Task: estimate the optB88-vdW//rev-vdW-DF2 result for the bond scission of adsorbed CH3I that gives CH3* and I* on tungsten (110) (remark: the same calculation in rev-vdW-DF2 missed its lab check).
Answer: activation barrier from the adsorbed reactant 0.30 eV and energy of the transition state relative to the gas-phase reactant -0.90 eV

Q: What does r2SCAN+rVV10 give for Ca and Ta co-doped wurtzite GaN (4.17% and 2.08% of cation sites, respectively) (stress-free, one quasi-random Ga45Ca2TaN48 cell)?
A: The volume per cation site is 23.18 Å³, the c/a ratio is 1.622 and the mean internal parameter u is 0.3777.

Task: estimate the r2SCAN+rVV10 result for Ge:ZrO2 in the antipolar Pbca phase, 3.12 cation% Ge (stress-free, one quasi-random Zr31GeO64 cell) (remark: not checked against measurements).
Answer: energy relative to the polar Pca21 phase 0.6 meV per formula unit

Task: estimate the ωB97X-D3(BJ) result for gaseous As(vinyl)2⁻ (singlet, anion of: divinylarsenic).
Answer: As-C distance (center to ligand) 1.918 Å and C-As-C angle 96 degrees

Task: estimate the harmonic transition-state theory on RPBE//rev-vdW-DF2 result for *CH3NH2 → *CH2NH2 + *H on theta-CuAl2(001) (Al-terminated).
Answer: log10 of the forward rate constant in s⁻¹ (200 °C) -3.8, log10 of the forward rate constant in s⁻¹ (300 °C) -1.0, log10 of the forward rate constant in s⁻¹ (400 °C) 1.0, log10 of the backward rate constant in s⁻¹ (300 °C, per site at unit coverages) 1.7 and log10 of the reaction probability per collision from the gas (300 °C) -12.6

Q: What does LAK on r2SCAN geometries give for an O atom (bonded to 3 Ga at 1.81 to 1.97 Å) in amorphous indium-gallium oxide (1:5 In:Ga) (defect-free, quenched sample 1) (remark: such values missed their lab check; a learned potential made the glass)?
A: The quadrupole coupling C_Q of ¹⁷O is 4.94 MHz.

Q: What does r2SCAN+rVV10 give for a freestanding (010)-oriented HfO2 thin film 12 cation layers thick, cut from the ferroelectric orthorhombic Pca2_1 phase (polar axis c, bare) (remark: this method missed its lab check)?
A: The change from the bulk in the spacing between cation layers 1 and 2 (counted from the surface, mean of both faces) is -3.4 %, the change from the bulk in the spacing between cation layers 2 and 3 (counted from the surface, mean of both faces) is 0.2 %, the change from the bulk in the spacing between cation layers 3 and 4 (counted from the surface, mean of both faces) is -0.3 %, the change from the bulk in the spacing between cation layers 4 and 5 (counted from the surface, mean of both faces) is 0.0 %, the change from the bulk in the spacing between cation layers 5 and 6 (counted from the surface, mean of both faces) is 0.0 % and the change from the bulk in the spacing between cation layers 6 and 7 (counted from the surface, mean of both faces) is 0.0 %.

Q: What does ωB97X-D3(BJ) give for gaseous CF3OCF3⁻ (doublet, in loosely held pieces, anion of: bis(trifluoromethyl) ether)?
A: The shortest C-F distance is 1.330 Å and the shortest C-O distance is 1.229 Å.